We ran r2SCAN+rVV10 on C9H11NO6S in P-1, no. 2 and found that its electron density of states mass is 12 m_e, its effective density of conduction states at 300 K is 1.1e+21 per cm³, its distance to the next conduction band is 0.17 eV, its hole mass is 16 m_e, its hole density of states mass is 13 m_e and its effective density of valence states at 300 K is 1.2e+21 per cm³.